Simulation summary

Calculations on zinc-blende CdS with G₀W₀@r2SCAN yield a G0W0 onset of fast impact ionisation for electrons of 8.35 eV, a theoretical G0W0 band gap used for the impact ionization rates of 2.36 eV, a hole energy at the onset of rapid impact ionization from G₀W₀ of 12.3 eV and a hot-electron lifetime 15 eV above the conduction band edge (G0W0) of 0.70 fs. When it is measured, the band gap is 2.42 eV (sphalerite, 298 K). Calculations on Ba3Sr4O7 (space group R-3m) with HSE06, of the electrons alone, at long wavelengths yield an optical anisotropy Δn of 0.003 and a n of 1.879. Calculations on the double perovskite Sr2MgUO6(011) surface with DFT (r2SCAN) yield a specific surface energy of 1.14 J m⁻². With DFT (r2SCAN), we obtain for the orthorhombic TiRhSi(013) surface (space group Pnma) a specific surface energy of 2.30 J m⁻². With DFT (r2SCAN), we obtain for Sr6SnO8 (space group Fm-3m) a K0 of 92 GPa. Calculations on orthorhombic Ga2AlN3 (space group Cmc21) with r2SCANh yield a net spin moment of 0.00 μB/atom. With DFT (r2SCAN), we obtain for rhombohedral ReOs3Si4 (space group R3) a volume of 13.4 Å^3/atom. With Boltzmann equation in r2SCAN, we obtain for Ba2In2Se5 (space group Pbca) a wave-like tunneling fraction of the lattice thermal conductivity at 300 K from the Boltzmann transport equation with r2SCAN of 25.66 % and an average frequency-normalised phonon linewidth at 300 K (Boltzmann transport, r2SCAN) of 2.06 %. With DFT (r2SCAN), we obtain for monoclinic Ca5Si2N6 (space group C2/m) an electronic part of the relative permittivity at the r²SCAN level of 4.73. Calculations on wurtzite-derived Zn2SbN3 (space group Cmc21) with DFT (r2SCAN) yield a κ_lat along the a axis at 300 K from the phonon Boltzmann equation in r2SCAN of 31.20 W/mK, a lattice thermal cond. κ_latt ∥ b (T = 300 K, r2SCAN, Boltzmann eq.) of 36.00 W/mK, a lattice thermal conductivity κL in the c direction at 300 K from the phonon BTE with the r2SCAN functional of 42.48 W/mK, a phonon mean-free-path at a normalised accumulated thermal conductivity of 0.5 at 300 K (Peierls–Boltzmann equation, r²SCAN) of 246.4 nm, an average LTC at 300 K excluding isotope scattering, from r2SCAN Boltzmann transport calculations of 38.51 W/mK and a four-phonon scattering fraction for heat-carrying modes at 300 K from the Boltzmann transport equation with r2SCAN of 6.4 %. With DFT (r2SCAN), we obtain for orthorhombic SrMg5In2 (space group Immm) a theoretical band gap Eg of 0.00 eV. Calculations on the hexagonal SrPtAs(10-12) surface (space group P63/mmc) with r2SCAN+rVV10 yield a specific surface energy of 0.95 J m⁻².